Calculated properties

1. a free-standing (001) film of 6 cation layers cut from monoclinic (P21/c) HfO2, with 1 NH3 taken up on each face per 26 Å² cell: r2SCAN+rVV10 (remark: not checked against measurements; sensitive to the arrangement of H) absolute difference in E_vac between the top and bottom surfaces 0.18 eV, shift in bulk-based ionization potential from the bare-slab value (averaged over both surfaces) -1.35 eV